- RhCu in P4mm: hybrid DFT (HSE06) density of states within about 0.2 eV of the Fermi level 0.776 states/eV per atom
- LaPtAlSi2 in I4mm: rVV10 density of states within about 0.2 eV of the Fermi level 0.379 states/eV per atom